With rev-vdW-DF2, we obtain for Ti2STe3 (P3m1) an E_f of -0.78 eV/atom.

With GGA-PBE, we obtain for ordered Hf₀.₅Zr₀.₅SiO₄ (I4̄m2, #119) an E_f of -3.13 eV/atom.

Calculations on Sc₂BiO₄I (P4/mmm, #123) with GGA-PBEsol yield an E_f of -2.38 eV/atom.

Calculations on Ni₃Au₃Sn₂ (R3̄m, #166) with GGA-PBEsol yield an E_f of -0.07 eV/atom.

With LDA, we obtain for ordered Ba₀.₅Sr₀.₅TiO₃ (Imm2, #44) (remark: doubtful: it includes the strain energy of another functional's geometry) an E_f of -3.50 eV/atom.

Calculations on ordered Mg₀.₂₅Hg₀.₇₅S (Amm2, #38) with PET-MAD-S 1.6 (machine-learned potential) yield an E_f of -0.58 eV/atom.

With MACE-MPA-0 (machine-learned potential), we obtain for brezinaite (Cr3S4) (C2/m) (remark: not the ground state) an E_f of -0.66 eV/atom. When it is measured, the formation enthalpy is -599.2 kJ/mol (brezinaite, 298.15 K).

With GGA-PBE, we obtain for RuCo2IrSi8 (Pmmm) (remark: doubtful: it includes the strain energy of another functional's geometry) an E_f of -0.35 eV/atom.